DFT results

Q: What does r²SCAN+rVV10 give for BeTe in #186?
A: The formation energy is -0.46 eV/atom.

Task: estimate the hybrid DFT (HSE06) result for Bi5Sb3O16 in #2.
Answer: formation energy -1.23 eV/atom

Task: estimate the DFT (r2SCAN) result for Ba3ZnNb32O56 in P1.
Answer: formation energy -2.72 eV/atom

Q: What does DFT-PBEsol give for Cs2MgS3 in #2?
A: The formation energy is -1.12 eV/atom.

Q: What does DFT (r2SCAN) give for Na3InO3 in #62?
A: The formation energy is -1.56 eV/atom.

Task: estimate the DFT (r2SCAN) result for CsSc2ZrAsTe3 in #160.
Answer: formation energy -1.32 eV/atom

Q: What does DFT (r2SCAN) give for AgNi2O4 in #10?
A: The formation energy is -0.83 eV/atom.

Q: What does HSE06+D3 give for LuMgAl3Te3S4 in #164?
A: The formation energy is -1.20 eV/atom.

Q: What does DFT (r2SCAN) give for Sc2ZnTe in Cmcm?
A: The formation energy is -0.81 eV/atom.

Task: estimate the r²SCAN+rVV10 result for SmAgTe2 in Pnma.
Answer: formation energy -1.09 eV/atom

Task: estimate the DFT (r2SCAN) result for HfIrAs in #62.
Answer: formation energy -0.87 eV/atom

Task: estimate the DFT (r2SCAN) result for Mg3HfBe2B26 in P-1.
Answer: formation energy -0.15 eV/atom

Task: estimate the DFT (r2SCAN) result for Hf6Hg4C5 in #164.
Answer: formation energy -0.76 eV/atom

Task: estimate the r²SCAN+rVV10 result for Ca3Mg5F16 in #13.
Answer: formation energy -4.00 eV/atom

Task: estimate the r²SCAN+rVV10 result for RbNbTeO6 in #74.
Answer: formation energy -2.11 eV/atom

As measured, SrSe (Fm-3m) has a formation enthalpy of -385.8 kJ/mol, or -1.999 eV/atom (298 K).
Task: estimate the r²SCAN+rVV10 result for B1 SrSe.
Answer: formation energy -2.39 eV/atom